Simulation summary

trigonal WSeS (P-3m1), neutral W vacancy (next to 6 S), calculated in a cell of 36 atoms by GFN1-xTB (tight binding) -> computed electronic gap between occupied and empty levels 0.000 eV